Computed values

compound; case; functional; remark; ¹⁷O quadrupolar coupling constant C_Q [MHz]
a-InGaZnO4 at a low density of 5.53 g/cm³; O atom (bonded to 2 In and 2 Zn at 1.89 to 2.21 Å), defect-free quenched configuration #5; LAK on r2SCAN geometries; "such values missed their lab check; a learned potential made the glass"; 1.62